InAlBP3 (Cm, No. 8); DFT-PBEsol; lowest zone-center optical phonon frequency (negative if imaginary): 86.16 1/cm
Hf2Ta3VC4 (C2, No. 5); DFT-r2SCAN; cell volume per atom: 13.3 A^3/atom